compound  case  method  length of the newly formed Ge–Br bond in the product [Å]  length of the newly formed Ge–H bond in the product [Å]
(2×1) Ge(100) with one hydrogen atom chemisorbed on each atom of the surface dimers  etch step (*Ge)2(*GeH)GeH + HBr(g) → (*Ge)(*GeH)GeHBr + *GeH (HBr breaking the Ge-Ge back bond), 1.28 nm² cell  r2SCAN+rVV10  2.35  1.53